According to DFT-r2SCAN, PtPd (I41/amd) has a phonon-limited basal-plane resistivity at 300 K of 14.43 micro-ohm cm, a c-axis ρe-ph at 300 K of 21.45 micro-ohm cm, a λ of 0.533 and an electron mean free path at 300 K of 4.694 nm.

According to DFT-r2SCAN, WNi3Cu2 (P4/mmm) has a phonon-limited basal-plane resistivity at 300 K of 13.81 micro-ohm cm, a c-axis ρe-ph at 300 K of 13.96 micro-ohm cm, a λ of 0.302 and an electron mean free path at 300 K of 8.005 nm.

According to DFT-r2SCAN, Al1 Ba1 In1 Pd1 (R3m, #160) has a phonon-limited basal-plane resistivity at 300 K of 43.71 micro-ohm cm, a c-axis ρe-ph at 300 K of 172.5 micro-ohm cm, a λ of 1.007 and an electron mean free path at 300 K of 3.394 nm.

According to DFT-r2SCAN, Hf3 N4 V1 (P-6m2, #187) has a phonon-limited basal-plane resistivity at 300 K of 140.6 micro-ohm cm, a c-axis ρe-ph at 300 K of 58.02 micro-ohm cm, a λ of 0.934 and an electron mean free path at 300 K of 1.873 nm.

At the DFT-r2SCAN level, Ge1 Ni2 P1 Y1 (I4mm, #107) shows a phonon-limited basal-plane resistivity at 300 K of 22.47 micro-ohm cm, a c-axis ρe-ph at 300 K of 11.04 micro-ohm cm, a λ of 0.332 and an electron mean free path at 300 K of 8.104 nm.

According to DFT-PBEsol, Li3 Zn1 (I4/mmm, #139) has a phonon-limited basal-plane resistivity at 300 K of 12.84 micro-ohm cm, a c-axis ρe-ph at 300 K of 13.30 micro-ohm cm, a λ of 0.519 and an electron mean free path at 300 K of 7.456 nm.

At the DFT-r2SCAN level, Zr3AlC2 MAX phase (P6_3/mmc, #194) shows a phonon-limited basal-plane resistivity at 300 K of 23.69 micro-ohm cm, a c-axis ρe-ph at 300 K of 129.5 micro-ohm cm, a λ of 0.398 and an electron mean free path at 300 K of 8.185 nm.

At the DFT-PBEsol level, Al7 Cu2 (P-31m, #162) (on the lattice of Ag2Al7) (remark: doubtful) shows a phonon-limited basal-plane resistivity at 300 K of 8.701 micro-ohm cm and a λ of 0.612.

According to DFT-r2SCAN, Hf1 Pd1 Ti1 Zr1 (P4mm, #99) has a phonon-limited basal-plane resistivity at 300 K of 41.08 micro-ohm cm, a c-axis ρe-ph at 300 K of 55.77 micro-ohm cm, a λ of 0.559 and an electron mean free path at 300 K of 3.105 nm.

At the DFT-PBEsol level, N1 V2 Zn1 (R-3m, #166) (on the lattice of Ti2ZnN) shows a phonon-limited basal-plane resistivity at 300 K of 31.66 micro-ohm cm, a c-axis ρe-ph at 300 K of 22.66 micro-ohm cm, a λ of 0.383 and an electron mean free path at 300 K of 4.638 nm.

At the DFT-PBEsol level, C2 Ta2 Ti1 W1 (P3m1, #156) (remark: doubtful) shows a phonon-limited basal-plane resistivity at 300 K of 35.10 micro-ohm cm, a c-axis ρe-ph at 300 K of 67.29 micro-ohm cm, a λ of 0.135 and an electron mean free path at 300 K of 12.34 nm.

According to DFT-r2SCAN, L10 InMg has a phonon-limited basal-plane resistivity at 300 K of 5.302 micro-ohm cm, a c-axis ρe-ph at 300 K of 6.228 micro-ohm cm, a λ of 0.502 and an electron mean free path at 300 K of 15.14 nm.

At the DFT-PBEsol level, Y2NO (R-3m) (on the lattice of Sc2NO) shows a phonon-limited basal-plane resistivity at 300 K of 6.146 micro-ohm cm, a c-axis ρe-ph at 300 K of 5.918 micro-ohm cm, a λ of 0.306 and an electron mean free path at 300 K of 18.12 nm.

At the DFT-r2SCAN level, Hf2 N4 Nb1 V1 (P3m1, #156) shows a phonon-limited basal-plane resistivity at 300 K of 91.86 micro-ohm cm, a c-axis ρe-ph at 300 K of 86.97 micro-ohm cm, a λ of 0.752 and an electron mean free path at 300 K of 2.950 nm.

At the DFT-r2SCAN level, Cu1 In5 Y1 (P4/mmm, #123) shows a phonon-limited basal-plane resistivity at 300 K of 15.17 micro-ohm cm, a c-axis ρe-ph at 300 K of 18.29 micro-ohm cm, a λ of 0.471 and an electron mean free path at 300 K of 8.867 nm.

At the DFT-r2SCAN level, Ba1 Pd1 Si2 Sn1 (I4mm, #107) shows a phonon-limited basal-plane resistivity at 300 K of 16.19 micro-ohm cm, a c-axis ρe-ph at 300 K of 34.45 micro-ohm cm, a λ of 0.452 and an electron mean free path at 300 K of 8.571 nm.

According to DFT-r2SCAN, Ba1 Pt1 Sn3 (I4mm, #107) (on the lattice of BaPtGe3) has a phonon-limited basal-plane resistivity at 300 K of 13.52 micro-ohm cm, a c-axis ρe-ph at 300 K of 18.00 micro-ohm cm, a λ of 0.303 and an electron mean free path at 300 K of 13.36 nm.

At the DFT-r2SCAN level, ordered NbW0.5Mo0.5C2 (P3m1, #156) shows a phonon-limited basal-plane resistivity at 300 K of 25.44 micro-ohm cm, a c-axis ρe-ph at 300 K of 127.4 micro-ohm cm, a λ of 0.604 and an electron mean free path at 300 K of 4.537 nm.

According to DFT-r2SCAN, Au1 Co1 Sn4 (P4/mmm, #123) has a phonon-limited basal-plane resistivity at 300 K of 18.96 micro-ohm cm, a c-axis ρe-ph at 300 K of 17.96 micro-ohm cm, a λ of 0.348 and an electron mean free path at 300 K of 9.055 nm.

According to DFT-r2SCAN, MoNi3 (P63/mmc) has a phonon-limited basal-plane resistivity at 300 K of 24.63 micro-ohm cm, a c-axis ρe-ph at 300 K of 100.2 micro-ohm cm, a λ of 0.494 and an electron mean free path at 300 K of 4.228 nm.

At the DFT-PBEsol level, Pd1 Sn3 Sr1 (I4mm, #107) shows a phonon-limited basal-plane resistivity at 300 K of 19.67 micro-ohm cm, a c-axis ρe-ph at 300 K of 31.67 micro-ohm cm, a λ of 0.403 and an electron mean free path at 300 K of 8.974 nm.

At the DFT-PBEsol level, B1 Se1 Ti1 Zr1 (P-6m2, #187) (on the lattice of ZrTiCSe) shows a phonon-limited basal-plane resistivity at 300 K of 24.97 micro-ohm cm, a c-axis ρe-ph at 300 K of 49.87 micro-ohm cm, a λ of 0.424 and an electron mean free path at 300 K of 4.625 nm.

At the DFT-r2SCAN level, Ag1 Zn5 (P-62m, #189) shows a phonon-limited basal-plane resistivity at 300 K of 7.872 micro-ohm cm, a c-axis ρe-ph at 300 K of 4.120 micro-ohm cm, a λ of 0.241 and an electron mean free path at 300 K of 24.93 nm.

At the DFT-PBEsol level, WV3N4 (P3m1) (remark: doubtful) shows a phonon-limited basal-plane resistivity at 300 K of 91.71 micro-ohm cm and an electron mean free path at 300 K of 1.732 nm.

At the DFT-r2SCAN level, VS (vanadium monosulfide) (P-6m2, #187) shows a phonon-limited basal-plane resistivity at 300 K of 20.58 micro-ohm cm, a c-axis ρe-ph at 300 K of 11.32 micro-ohm cm, a λ of 0.295 and an electron mean free path at 300 K of 5.978 nm.

At the DFT-r2SCAN level, Ni1 Pt2 W1 (I-4m2, #119) shows a phonon-limited basal-plane resistivity at 300 K of 13.71 micro-ohm cm, a c-axis ρe-ph at 300 K of 35.59 micro-ohm cm, a λ of 0.334 and an electron mean free path at 300 K of 6.578 nm.

According to DFT-r2SCAN, Ba1 Ge2 La1 Zn2 (P-3m1, #164) has a phonon-limited basal-plane resistivity at 300 K of 81.05 micro-ohm cm, a c-axis ρe-ph at 300 K of 538.5 micro-ohm cm, a λ of 0.436 and an electron mean free path at 300 K of 2.796 nm.

At the DFT-r2SCAN level, Hf2 Mg1 Sn1 (P4/mmm, #123) shows a phonon-limited basal-plane resistivity at 300 K of 17.78 micro-ohm cm, a c-axis ρe-ph at 300 K of 42.44 micro-ohm cm, a λ of 0.480 and an electron mean free path at 300 K of 5.714 nm.

According to DFT-PBEsol, La1 Si1 Zn1 (P-6m2, #187) has a phonon-limited basal-plane resistivity at 300 K of 61.54 micro-ohm cm, a c-axis ρe-ph at 300 K of 127.1 micro-ohm cm, a λ of 0.885 and an electron mean free path at 300 K of 2.731 nm.

At the DFT-r2SCAN level, Au2 Ba1 Ga2 Hf1 (P-6m2, #187) shows a phonon-limited basal-plane resistivity at 300 K of 43.99 micro-ohm cm, a c-axis ρe-ph at 300 K of 145.7 micro-ohm cm, a λ of 0.385 and an electron mean free path at 300 K of 5.154 nm.

At the DFT-r2SCAN level, TaNbMo3 (R3m) shows a phonon-limited basal-plane resistivity at 300 K of 5.851 micro-ohm cm, a c-axis ρe-ph at 300 K of 7.114 micro-ohm cm, a λ of 0.244 and an electron mean free path at 300 K of 16.89 nm.

According to DFT-r2SCAN, Cu3 Mg1 (I4/mmm, #139) has a phonon-limited basal-plane resistivity at 300 K of 3.488 micro-ohm cm, a c-axis ρe-ph at 300 K of 3.387 micro-ohm cm, a λ of 0.209 and an electron mean free path at 300 K of 22.46 nm.